Simulation summary

DD-r2SCAN predicts that Cd on Zr's site in monoclinic ZrO2 in P21/c (in its lowest form at each charge) (remark: not checked against measurements) has a relaxation volume (charge state -2, electron reservoir at the VBM) of 8.3 Å³, a V_rel (q = -2, E_F = CBM) of 7.7 Å³, a biaxial strain coefficient of the formation energy ((001) plane, tensile strain positive) in charge state -2, Fermi energy at the valence-band maximum of -189 meV/% and a ∂E_form/∂ε for [100] uniaxial loading with free lateral relaxation, tensile strain positive, charge -2, Fermi energy at the VBM of -113 meV/%.
r2SCAN-D4//ωB97X-D3(BJ) gives the gas-phase dissociative electron attachment e⁻ + SiMe3(O2CH) → SiMe3 + O2CH⁻ (remark: not checked against measurements) a thermodynamic threshold energy at 0 K of 1.74 eV.
r²SCAN gives a Zn atom (with a share of the trapped electrons; neighbours O at 2.08, 2.08, 2.08 and 2.30 Å; nearest metal Zn at 2.53 Å; 1.79 Å from the defect) at an O vacancy holding one H (charge -1; as H on metal; the missing O was bonded to 3 In and 1 Zn; nearest metals Zn at 1.5 Å, Zn at 1.7 Å, Zn at 1.8 Å, Zn at 2.4 Å and Zn at 3.2 Å) in amorphous InGaZnO4 (remark: not checked against measurements; a learned potential made the glass; metals trap two of the electrons, and in HSE06 such forms are almost never as stable as charge +1; includes a lasting rearrangement of the glass; without the cell's charged background, about 0.2 eV higher per unit of positive charge; with the core hole its sign may differ) an initial-state Zn 1s core-level shift (CLS) from the mean Zn binding energy in the defect-free film of 0.64 eV and a defect-induced initial-state shift in the Zn 1s binding energy of the same atom of 0.62 eV.
rev-vdW-DF2 gives CH3CH(CH3)OH(a) → CH3C(CH3)OH(a) + H(a) on the Mo(110) facet (remark: this method missed its lab check) an E_TS − E_IS, with the adsorbed reactant as initial state of 0.88 eV and an energy of the activated complex relative to the reactant in the gas phase of -0.15 eV.